[r²SCAN] RbCs2OCl in P4/mbm: calculated bandgap energy = 0.98 eV
[GGA-PBEsol] Au1 O2 Sb1 in P21/m: isotropic aggregate VS = 1.294 km s⁻¹, Debye characteristic temperature from elastic data = 172.7 K